## bare Cu(111), surface Cu atom (bonded to H and 9 Cu; 0.1 Å above the adsorbate-free surface's top heavy atom; one of 3 alike) beside the adsorbed product of the step H2O → OH* + H* (H2O dissociates at a bond to H), coverage 1.14 per nm²
r2SCAN ΔSCF on r2SCAN+rVV10 geometries results
remark: the product may have lower forms
Cu 2p3/2 core-level binding energy (CLBE, Fermi-level reference, aligned to one measured peak): 932.68 eV
E_B(Cu 2p3/2) − E_B(substrate Cu 2p3/2): -0.12 eV
Cu 2p3/2 CLS in the initial-state approximation, relative to the substrate peak: -0.14 eV
final-state contribution to the Cu 2p3/2 core-level shift relative to the substrate peak: 0.02 eV

## Ru substituting for Al at the coincidence interface of Al3Sc(111) with O-terminated α-quartz SiO2(0001), substituting on the most compressed Al site, one solute atom per 0.87 nm², matched at 3:4 surface cells, rotated by 30°, SiO2 strained by 1.7% and 1.7%
r2SCAN results
remark: not checked against measurements; an idealized interface, with no sites tried inside the SiO2; the partner has distorted; a lower structure may exist; the solute relaxes over 1 Å off that site
ΔE_seg from a substitutional site in bulk Al3Sc (negative = attractive): 0.64 eV

## Ti(CH3)Cl3* + AlH2* → Ti(CH3)Cl2* + AlH2Cl* step on the (110) surface of Al3Ti with Al termination
harmonic transition-state theory on r2SCAN+rVV10//rev-vdW-DF2 results
remark: the same calculation in rev-vdW-DF2 missed its lab check on barriers; may include the slab's own magnetism
log10 of the forward rate constant in site⁻¹ s⁻¹ at 200 °C and unit coverages: 9.6
log10 of the forward rate constant in site⁻¹ s⁻¹ at 300 °C and unit coverages: 10.2
log10 of the forward rate constant in site⁻¹ s⁻¹ at 400 °C and unit coverages: 10.5
base-10 logarithm of the per-site reverse rate constant in s⁻¹ at 300 °C and unit coverages: 9.2

## uncoated wurtzite-phase ZnO (10-10), ordered monolayer of the phosphonic acid C12H24F3O3P (R-PO(OH)2 → RPO3H* + H*, R = 12,12,12-trifluorododecyl, H* on a surface anion), 3.98 molecules per square nanometre, with 2 in the computational cell
rev-vdW-DF2 results
remark: this kind of calculation missed its lab check; such tilts were far too large; protons moved, so the layer isn't quite the equation's product
average tail tilt angle from the surface normal: 43 degrees

## beta-Si3N4, silicon–oxygen complex (Si_N–O_N), charge -1, spin 1/2, on the N site with 3 Si at a mean 1.74 Å and the N site with 3 Si at a mean 1.74 Å, about C1 symmetry, nucleus: Si with 3 Si at 2.17 to 2.19 Å, part of the defect, 2.54 Å from the atom with the most spin
HSE06 results
Voronoi atomic spin population ρ: 0.112 electrons
atomic s spin population ρ_s (PAW sphere): 0.015 electrons
integrated p spin density inside the atomic PAW sphere: -0.004 electrons
d-orbital spin population in the atom's PAW sphere: 0.022 electrons

## bixbyite In2O3 (No. 206), zinc–carbon complex (Zn_In–C_O), q = +3, 6-fold coordinated In site, host In–O bond lengths 2.13–2.23 Å
r2SCAN results
remark: such values missed their lab check, which had only other elements
initial-state ΔE_B(In 3d), defective minus perfect crystal, for a single atom 3.1 Å from the defect centre (lower signed value of 2 site types there): 1.19 eV
initial-state In 3d core-level binding energy shift relative to the pristine crystal for an atom 3.1 Å from the defect center (higher value of 2 inequivalent site types at that distance): 1.37 eV
In 3d XPS binding energy shift from the pristine host (initial-state approximation, one atom 3.3 Å away from the defect center): 1.38 eV
In 3d binding-energy shift from the defect-free crystal in the initial-state approximation (average of 2 atoms 3.8 Å from the defect center): 0.80 eV

## dissociation of adsorbed 1,3-cyclohexadiene into adsorbed cyclo[CH2CHCHCHCHCH] and adsorbed H on Rh(100), chd: 1,3-cyclohexadiene
rev-vdW-DF2 results
remark: this method missed its lab check
forward barrier E_a,fwd, referenced to the adsorbed reactant: 0.18 eV
transition-state level on the energy profile, with the gas-phase reactant as zero: -2.50 eV

## RhSi (No. 62), antisite disorder, degree of long-range order η = 0.50, 1 for perfect order, 0 for a random alloy
PBEsol results
remark: the lattice partly rebuilt itself on relaxing; a cell changed shape, which a film might not allow; not fully relaxed
g(E_F), electronic density of states per atom at the Fermi level: 0.38 states/(eV atom)
ΔE per atom with respect to the ideal crystal: 0.278 eV atom⁻¹

## the transition state of the gas-phase protolysis RhF6 + CH3CH(CH3)OH → Rh(CH3CH(CH3)O)F5 + HF, quartet path
ωB97X-D3(BJ) results
imaginary frequency magnitude: 89 cm-1
Hirshfeld charge of the first reactant fragment: -0.24 e
sum of atomic spin populations over the first reactant: 2.00

## HCOOH* dissociating to HCO* + OH* on Mo(321) carrying 2.4 preadsorbed (Cp) per square nanometre, periodic surface cell of 1.67 square nanometres
harmonic transition-state theory on optB88-vdW//rev-vdW-DF2 results
remark: the same calculation in rev-vdW-DF2 missed its lab check on clean surfaces' barriers; the layer has a lower arrangement that the search missed
log10(k_1/s⁻¹), forward step, T = 200 °C: 12.5
log10(k_1/s⁻¹), forward step, T = 300 °C: 12.7
log10(k_1/s⁻¹), forward step, T = 400 °C: 12.8

## SiBr2N(CH3)2(ads) → N(CH3)2(ads) + SiBr2(ads) on Mo5Si3(110) with Si termination
RPBE//rev-vdW-DF2 results
remark: not checked against measurements
ΔE of reaction with adsorbates at infinite separation: -0.68 eV

## one P atom on free-standing monolayer 1H-WSe2 with a double Se vacancy spanning both faces at minimum separation
transition-state theory on HSE06-D3(BJ) on r2SCAN+rVV10 geometries results
remark: not checked against measurements; bonds of the sheet break open; only between two bound sites, not for getting free; leaving the opening costs more; rough, by a factor of ten or more; no tunnelling
log10 of the hopping rate in 1/s over the barrier through the sheet, from the landing position at 25 °C: -7.9
log10 of the hopping rate in 1/s over the barrier through the sheet, from the landing position at 400 °C: 3.6

## adsorbed CH3OH on Ru(10-15) (cyclopentadienyl precoverage 1.8 nm⁻²), periodic surface cell of 1.69 square nanometres
RPBE//rev-vdW-DF2 results
remark: the same calculation in rev-vdW-DF2 missed its lab check on clean surfaces
binding energy to the surface (negative if bound): -0.15 eV

## a 5-atom Co cluster on bare Si(100), with buckled dimers (p(2×2)), lowest form found, unreacted with the surface
r2SCAN+rVV10 results
remark: this method missed its lab check; an atom lies within the surface; rests on an intact structure that is metastable against reacting with the surface
energy required to break up into separate 3- and 2-atom clusters on the surface: 1.90 eV

## gas-phase ligand exchange via proton transfer NbI5 + HN(CH3)2 → Nb(N(CH3)2)I4 + HI
transition-state theory with Eckart tunneling on PBE0-D3(BJ)//ωB97X-D3(BJ) results
remark: the same calculation in ωB97M-V missed its lab check on rates; one step's saddle wasn't found in DFT
log10 of the high-pressure-limit rate constant (cm³ molecule⁻¹ s⁻¹) at 100 °C: -15.7
log10 of the high-pressure-limit rate constant (cm³ molecule⁻¹ s⁻¹) at 200 °C: -15.5
log10 of the high-pressure-limit rate constant (cm³ molecule⁻¹ s⁻¹) at 300 °C: -15.3
log10 of the high-pressure-limit rate constant (cm³ molecule⁻¹ s⁻¹) at 400 °C: -15.1

## amorphous indium gallium oxide with an atomic In:Ga ratio of 3:1, hydroxyl's O at an O vacancy holding two H (charge +2)
LAK ΔSCF on r2SCAN geometries results
remark: a learned potential made the glass; some sites include a lasting rearrangement of the glass
O 1s XPS BE shift variability between sites (1 SD, n = 8): 0.47 eV

## amorphous Ga-Zn oxide (Ga:Zn = 1:1), O atom (bonded to 1 Ga and 3 Zn at 1.84 to 2.20 Å), defect-free, quenched sample 8
HSE06 on r2SCAN geometries results
remark: such values missed their lab check; a learned potential made the glass; the sign means little, as η is near 1
¹⁷O quadrupole coupling C_Q (eQV_zz/h): -3.52 MHz

## V-substituted 2H-WS2 (P63/mmc, 3.12% of W replaced, N_V = 5.7×10²⁰ cm⁻³), layered bulk, neutral dopants in a periodic supercell, undoped r2SCAN+rVV10 lattice parameters, without SOC
HSE06 on r2SCAN+rVV10 geometries results
remark: this method missed its lab check
theoretical bandgap shift of the undoped host with the same number of holes and a uniform compensating background: -0.045 eV
Drude effective mass of the pure host with as many valence-band holes on a homogeneous negative background: 0.694 m₀
unscreened ħω_p (undoped host, same hole concentration in jellium): 1.07 eV

## alpha-Ga2O3 (R-3c), Zn on Ga's site, charge +1, 2 unpaired electrons, no free-carrier scattering, 1e20 defects/cm³, averaged over directions
r2SCAN + T-matrix and Boltzmann transport results
remark: this method missed its lab check on dopants that give free carriers; leaves out scattering by the defect's spin or reorientation; the change in the bonds probably reaches beyond the atoms calculated; sensitive to a small gap between the defect's levels
lattice thermal conductivity at room temperature with defect scattering from the mass difference only: 16.3 W/m·K

## gas-phase protolysis Rh(MeCp)(chd) + HBr → Rh(chd)Br + MeCpH, MeCpH: 1-methylcyclopentadiene, chd: 1,3-cyclohexadiene
PBE0-D3(BJ)//ωB97X-D3(BJ) results
remark: the same calculation in ωB97M-V missed its lab check on transition metals' reaction enthalpies
molar reaction enthalpy Δ_rH at T = 298 K: 65.7 kJ/mol

## hydroxylated α-Al2O3(0001), with 15.3 bridging OH per nm², reaction O-H* + O-HfCl3* → (O)2HfCl2* + HCl (later ligand exchange; following O-H* + HfCl4 → O-HfCl3* + HCl; the grafted Hf is bonded to one O and two OH of the surface), 1.37 nm² cell
RPBE//r2SCAN+rVV10 results
remark: r2SCAN+rVV10 missed its lab check on barriers; a lower path may exist; the path ends above the lowest product, and the step's own rise may be far lower
overall activation energy, largest rise from any state to a later one, with desorption included: 1.67 eV

## Al(N(CH3)2)Cl adsorbed on Al-terminated D023-ZrAl3(110)
r2SCAN+rVV10//rev-vdW-DF2 results
remark: the same calculation in rev-vdW-DF2 missed its lab check
formation energy w.r.t. Al(s) + CH4(g) + NH3(g) + HCl(g) + H2(g): -1.26 eV

## clean GaP(110) surface, reaction H2O(g) → OH* + H* (dissociative adsorption; OH goes to the Ga atom and H to the P atom) at two bonded surface atoms (bare Ga and bare P), computational cell spanning 1.25 nm^2
r2SCAN+rVV10 results
remark: this method missed its lab check on barriers
E(TS) − E(adsorbed reactants): 1.52 eV
TS energy relative to isolated reactants: 0.42 eV
reverse barrier: 1.23 eV

## alpha-cristobalite SiO2 (101) surface carrying 4.9 × 10¹⁴ single silanols/cm², band of the antisymmetric N-C stretch of CH3 bonded to N (mixed with the rock of CH3 bonded to N; the lower in wavenumber of 2 such; one mode per cell) at the reacting site after the step O-HfCl3* + Me2NNH2 → O-HfCl2(NHNMe2)* + HCl (earlier: HfCl4 binds at O-H and loses Cl as HCl), slab model with a cell area of 1.6 nm²
r2SCAN+rVV10 results
remark: such values missed their lab check in r2SCAN+rVV10; the product may have lower forms
wave number (harmonic): 1014 cm-1
ω_harm (D in place of H): 813 cm-1